Computed values

* monolayer HfS2 on TiN(100): r2SCAN+rVV10 unrelaxed W_sep 0.944 J m-2, monolayer–substrate separation 2.79 Å, work function Φ of the contact 2.88 eV, vacuum level with the sheet relative to that without it 2.15 eV
* Cmcm ZrSi2(001) on P-3m1 AgScSe2(10-12): r2SCAN+rVV10 (remark: this method failed a lab check: work of separation) work per unit area to separate the interface into two free surfaces 1.17 J m-2
* cubic Ta3Al2C(100) deposited on rock-salt NdN(100): r2SCAN+rVV10 with HSE06 band edges (remark: this method failed a lab check: a barrier's change between two metals on one substrate; 4f levels left out) Ec − EF at the interface -0.452 eV, EF − Ev at the interface 0.947 eV
* Cmce P(010) on P63/mmc MoSe2(0001): r2SCAN+rVV10 with HSE06 band edges valence band lineup (film measured from the substrate) 0.873 eV, conduction band lineup (film measured from the substrate) -0.136 eV
* bcc Mo(100) deposited on cubic CaO(100): r2SCAN+rVV10 with HSE06 band edges (remark: this method failed a lab check: a barrier's change between two metals on one substrate) Ec − EF at the interface 1.24 eV, EF − Ev at the interface 4.07 eV
* AlTa3N4 [Pm-3m]: r2SCAN formation energy per atom -0.86 eV per atom
* I4/mcm Mo5Si3(110) on F-43m BeTe(110): r2SCAN+rVV10 with HSE06 band edges (remark: this method failed a lab check: a barrier's change between two metals on one substrate) Ec − EF at the interface 1.07 eV, EF − Ev at the interface 1.31 eV
* cubic ZrB12(111)/fcc Cu(111) interface: r2SCAN+rVV10 work per unit area to separate the interface into two free surfaces 3.96 J m-2, minimum distance across the interface d_min 2.09 Å, V_CPD 1.29 eV